{"compound": "Ru₄CoNi₃", "space_group": "#44", "system": "at 10 GPa", "method": "GGA-PBEsol", "volume [Å³ per atom]": 12}
{"compound": "UV₂", "space_group": "#227", "system": "+4.5% uniaxial strain along [001]", "method": "r²SCAN", "volume [Å³ per atom]": 16}
{"compound": "Lu₂NO", "space_group": "#166", "method": "SevenNet-l3i5 (machine-learned potential)", "volume [Å³ per atom]": 13}
{"compound": "CS₂", "space_group": "#60", "method": "MACE-MPA-0+D3(BJ) (machine-learned potential)", "volume [Å³ per atom]": 26}
{"compound": "Mg₂Sc₂S₃Te₂", "space_group": "#164", "method": "HSE06+D3", "volume [Å³ per atom]": 26}
{"compound": "PbHg₂Se₂Te", "space_group": "#156", "method": "r²SCAN", "volume [Å³ per atom]": 27}
{"compound": "Pd₄Cu₃Ge", "space_group": "#139", "system": "+1.2% biaxial strain in the (001) plane", "method": "GGA-PBEsol", "volume [Å³ per atom]": 13}
{"compound": "Hf₃CN₂", "space_group": "#12", "system": "C2/m order with 44% unlike pairs", "method": "r²SCAN", "volume [Å³ per atom]": 12}
{"compound": "Mo₃Pt₂Cu₃", "space_group": "#155", "method": "r²SCAN", "volume [Å³ per atom]": 14}
{"compound": "ZnPbSeTe", "space_group": "P3m1", "method": "GGA-PBEsol", "volume [Å³ per atom]": 32}
{"compound": "Hf₅Ge₃", "space_group": "#193", "system": "at 16 GPa", "method": "PET-OMat-S (machine-learned potential)", "volume [Å³ per atom]": 17}
{"compound": "LaGeTeO₆", "space_group": "#149", "method": "SOGGA11", "volume [Å³ per atom]": 14}
{"compound": "RbInHf₂O₆", "space_group": "#123", "method": "r²SCAN", "volume [Å³ per atom]": 15}
{"compound": "Ti₂AlC MAX phase", "system": "-1% uniaxial strain along [0001]", "method": "HSE06", "volume [Å³ per atom]": 14}
{"compound": "V₃NbNi₂", "space_group": "#123", "method": "r²SCAN", "volume [Å³ per atom]": 13}
{"compound": "Zr₂PdNi₃Al₂", "space_group": "#156", "method": "EAM (force field)", "volume [Å³ per atom]": 16}